Crystal  Space group  System  Method  Remark  Result
ZrNbMo2S8  P-6m2, #187  -  HSE06+D3(BJ)  -  calculated energy band gap 0.00 eV
BaNi2Ga  P63/mmc, #194  -  DFT-r2SCAN  -  density ρ 6.467 g/cm³; avg. NN distance r_NN 2.573 Å; cell parameter a 4.185 Å; cell parameter along the c axis 10.98 Å; ⟨d⟩ from the Ba site to its 14 NNs 3.483 Å
Ti2TaNbCo12  P4/mmm  +1.6% uniaxial strain along [100]  HSE12  -  density of states within about 0.4 eV of the Fermi energy 0.193 states/eV per atom
alpha-Mg2V2O7  P21/c, #14  -1% [010] uniaxial strain  DFT-HSE06  -  maximum distance from Mg to its first-shell neighbors 2.189 Å; ⟨ε_⊥⟩ 0.303 %
Cd5Hg2Te7  R3m, #160  (0001)-plane biaxial strain: -1.5%  Stillinger-Weber (force field)  -  mean atomic volume 33.3 Å3/atom
GeGaSbSe  P3m1, #156  -  BEEF-vdW  -  formation energy from the elements -0.24 eV per atom
Ru3Cu2Co7  P3m1, #156  -  PET-OMat-S (machine-learned potential)  without LO-TO splitting  highest Γ-point phonon frequency 281 1/cm
ordered SnSe0.75Te1.25  -  freestanding sheet  DFT-PBEsol  doubtful  work function 5.24 eV
CrCu4Rh2Pd  P-4m2, #115  -  PBEsol+DMFT  -  largest persistent d-electron local moment in the paramagnet 2.515 μ_B; largest instantaneous d-electron local moment 3.072 μ_B
V2MnGa  Ama2, #40  -  RPA@r2SCAN  -  formation energy from the elements -0.28 eV per atom
Sc6MoO12  R-3, #148  -  DFT-PBEsol  -  orientationally averaged effective hole mass (harmonic average) 1.092 m₀
C5H5ClIAs  P21/m, #11  P = 2 GPa  HSE06+D3(BJ)  -  mean atomic volume 13.8 Å3/atom
ScB2N3  P63/m, #176  constrained to the AlB2N3 lattice  evGW0@r2SCAN  -  calculated energy band gap 3.20 eV
CaGdIrPt  Amm2, #38  -  DFT-PBEsol  -  magnetic moment 1.75 μB/atom
Fe2NiB  I-4, #82  +3% [100] uniaxial strain  DFT-PBEsol  -  magnetic moment 0.97 μB/atom
ordered MnSn0.5Ge0.5  I4mm, #107  -  DFT-HSE06  -  mean atomic volume 14.7 Å3/atom
Mo3Al2C  P4132  -0.8% uniaxial strain along [111]  DFT-r2SCAN  -  density of states within about 0.4 eV of the Fermi energy 0.623 states/eV per atom; strain energy E_s 0.693 meV atom⁻¹; uniaxial normal stress (compression negative) -2.201 GPa
LiAg4Zn4  I4/mmm, #139  -  DFT-PBEsol  -  density of states within about 0.2 eV of the Fermi energy 0.255 states/eV per atom; Voigt–Reuss–Hill shear modulus 27.57 GPa; E_VRH 75.54 GPa; single-crystal elastic constant C11 151.4 GPa; single-crystal elastic constant C12 44.04 GPa; single-crystal elastic constant C13 89.84 GPa
D0a Cu3Al  -  -  DFT-r2SCAN  -  cell parameter a 4.193 Å; length of lattice vector b 5.109 Å; cell parameter along the c axis 4.502 Å; density ρ 7.494 g/cm³; avg. NN distance r_NN 2.549 Å
ordered Zn0.875Hg0.125Se0.875Te0.125  P3m1, #156  -1% [0001] uniaxial strain  PBE0  -  calculated energy band gap 1.85 eV
Sr2AlNbO6  Fm-3m, #225  -  HISS  -  mean atomic volume 11.6 Å3/atom
Cd6STe5  P3m1, #156  -  DFT-HSE06  -  calculated minimum direct energy gap 1.203 eV; median photon energy of the optical transitions 5.056 eV
Na2Ba2UO2S4  P-1  +1.2% uniaxial strain along [001]  DFT-HSE06  -  cell parameter a 6.358 Å; length of lattice vector b 6.780 Å; cell parameter along the c axis 6.911 Å; density ρ 4.600 g/cm³; avg. NN distance r_NN 2.447 Å; shortest O nearest-neighbour distance 1.850 Å
Sc2MnCuCd4  Amm2  -  DFT-PBEsol  -  mean atomic volume 18.7 Å3/atom